Calculated properties

r2SCAN+rVV10 gives LiH (100)/CaHCl (001) a work of separation of 0.185 J/m², a shortest distance across of 2.86 Å and an interface dipole of 0.0864 eV.
HSE06 with r2SCAN's spin-orbit shift predicts that CF on SnS has a computed lower sheet's gap of 2.13 eV and a computed upper sheet's gap of 4.91 eV.
r2SCAN+rVV10 predicts that ZrMo2 (111)/LaRh2 (111) has a work of separation of 4.73 J/m², a shortest distance across of 2.67 Å and a contact potential of -0.0771 eV.
r2SCAN+rVV10 gives Sr-ended orthorhombic perovskite-structured SrSnO3 (010) with a Rh (111) overlayer (remark: this method failed a lab check: a work of adhesion's change between two substrates) a work of separation of 1.03 J/m², a work of adhesion (at most twice the metal's surface energy) of 1.03 J/m² and a contact angle of 128 degrees.
r2SCAN+rVV10 predicts that Bi2Te3 (0001)/MgB7 (001) has a work of separation of 1.45 J/m², a shortest distance across of 2.19 Å and an interface dipole of 0.621 eV.
r2SCAN+rVV10 gives Hf3Ge2 (110)/GeS (001) (remark: this method failed a lab check: work of separation) a work of separation of 2.45 J/m².
r2SCAN+rVV10 with HSE06 band edges predicts that a Cu2O (110)/BiSe2 (100) junction has a valence offset (film less substrate) of 0.223 eV and a conduction offset (film less substrate) of 1.23 eV.
r2SCAN+rVV10 predicts that rock salt-structured TiN (110) with a Fe (110) overlayer has a work of separation of 3.73 J/m², a work of adhesion (at most twice the metal's surface energy) of 3.73 J/m², a contact angle of 71.7 degrees and a spacing of 1.96 Å.
r2SCAN+rVV10 predicts that Zr5Al3C (10-10)/HoRh (110), fit 2 has a work of separation of 3.35 J/m², a shortest distance across of 2.48 Å and a contact potential of 0.891 eV.
a dielectric-dependent hybrid+SOC gives the LaScO3/Bi0.5La0.5ScO3 interface (substrate: GdScO3(001)) (remark: this method failed a lab check: barrier for electrons) an electron barrier from the first layer into the second of -1.62 eV.
r2SCAN+rVV10 predicts that Mg4TiN4 [Cmcm] (partner: Ag(111)) has a work of adhesion to Ag(111) by r2SCAN+rVV10 of 1.21 J/m², a wetting ratio with Ag(111) by r2SCAN+rVV10 of 0.51 and an energy of the interface with Ag(111) by r2SCAN+rVV10 of 1.69 J/m².
r2SCAN+rVV10 predicts that Re (10-10)/Bi2O2Se (112) has a shortest distance across of 2.02 Å and an interface dipole of 0.987 eV.